First-principles data

We ran r²SCAN on a Cl_i center in C in Fd-3m, #227 (charge state +1) and found that its Cl–C distance to the 2 nearest C neighbors is 1.51 angstrom, its longitudinal force constant ΦL(Cl–C) for the 2 C atoms nearest to Cl is 54.0 eV/Å², its chlorine–carbon separation for the 3rd to 4th closest neighbouring carbon atoms is 1.89 angstrom and its Cl–C bond-stretching force constant k (3rd–4th closest C atoms) is 14.3 eV/Å².

When a Cl_i center in 3C-SiC in F-43m, #216 (charge state +1) is calculated with r²SCAN, the nearest-neighbor Cl–C distance is 1.66 angstrom, the spring constant for stretching between chlorine and the closest carbon atom is 24.4 eV/Å², the nearest-neighbor Cl–Si distance is 1.94 angstrom, the spring constant for stretching between chlorine and the closest silicon atom is 23.9 eV/Å², the Cl–C distance to the 2nd nearest C atom is 2.25 angstrom and the radial Cl–C force constant kr (2nd closest neighbouring C atom) is 7.1 eV/Å².